DFT results

Within DFT-r2SCAN, the neutral point defect V_O (next to 1 Nb and 1 Sc) in Ba4ScNb3O12 in No. 229 (40 atoms per supercell, pure elements as reference) is found to have a defect formation energy of 6.77 eV.
Within DFT (LDA), the point defect C_N in Zr4BN2 in No. 63 (site fraction 1/12) is found to have a DOS within ~0.4 eV of EF of 0.464 states/eV per atom.
ZrTiPt2Si2 in No. 115 was studied in DFT-HSE06, where its calculated largest eigenvalue gap in the neighborhood of the Fermi level equals 1.748 eV and its calculated electronic gap between occupied and empty levels equals 1.748 eV.
Ac2GeI2 in No. 12 was studied in rev-vdW-DF2 (remark: doubtful), where its electron band mass equals 0.34 mₑ.
A (100) slab of BaPt4Si4 in No. 87 (film thickness 16.9 Å) was studied in DFT-PBEsol, where its DOS within ~0.2 eV of EF equals 0.347 states/eV per atom.
YNi2Ge in No. 194 was studied in DFT-HSE06, where its DOS within ~0.2 eV of EF equals 0.473 states/eV per atom.
Within DFT-HSE06, a (100) slab of La2Pt2In in No. 127 (film thickness 3.9 Å) (remark: doubtful) is found to have a WF of 2.24 eV.
Na3GaF6 in No. 148 was studied in DFT-HSE06, where its calculated largest eigenvalue gap in the neighborhood of the Fermi level equals 8.550 eV and its calculated electronic gap between occupied and empty levels equals 8.550 eV.